Calculations on yttrium and tantalum co-doped Hf0.5Zr0.5O2, monoclinic P21/c polymorph, 3.12% and 3.12% of cation sites respectively (stress-free, one quasi-random Hf15Zr15YTaO64 cell) with LDA yield a tr(ε^S)/3 (static, relative) of 18.7, a lowest principal static dielectric constant at constant strain of 15.2, an intermediate principal low-frequency dielectric constant at constant strain, ionic plus electronic of 19.4 and a largest principal low-frequency dielectric constant, clamped (fixed strain) of 21.4.